Computed values

We ran r²SCAN on oxygen-vacancy–hydrogen complex near the interface of an amorphous HfO2 film on amorphous SiO2 (within non-crystalline SiO2, 0.8 Å from interface no. 1) (remark: one site in one model; not checked against measurements) and found that its reaction energy for defect passivation using H2 molecules as source or sink of atoms, Fermi level at the middle of the amorphous HfO2 band gap (exothermic negative) is 0.24 eV.
We ran r²SCAN+rVV10//rev-vdW-DF2 on the reaction CH3COH* → CH3CO* + H* on Pt(111) (remark: not checked against measurements) and found that its reaction energy with each species adsorbed separately is -0.23 eV.
When a loss peak (mostly the N-H stretch of NH bonded to two Si) in the infrared difference spectrum (after less before, reacting groups only, field normal to the surface, 20 cm-1 line width) of the step N-HfCl(NH2)2* + NH3 → N-Hf(NH2)3* + HCl (earlier: HfCl4 binds at N-H and loses Cl as HCl, then NH3 replaces the grafted group's Cl with NH2, releasing HCl (twice)) on β-Si3N4(0001) (NH2: 6.0 nm⁻², NH: 6.0 nm⁻²) (1.5 nm² per periodic cell) is calculated with r²SCAN+rVV10 (remark: such values missed their lab check in r2SCAN+rVV10; the product may have lower forms), the harmonic frequency is 3438 cm-1.
When strontium-doped Hf0.5Zr0.5O2, antipolar orthorhombic phase (Pbca), 3.12% of cation sites doped, 1.56% of oxygen sites vacant as compensation (coherent with the (111) plane of the polar phase at 0% biaxial strain, in its own most stable orientation, one SQS supercell (Zr16Hf15SrO63)) is calculated with PBEsol (remark: not checked against measurements), the calculated VBM–CBM gap (counting any defect levels) is 3.9 eV.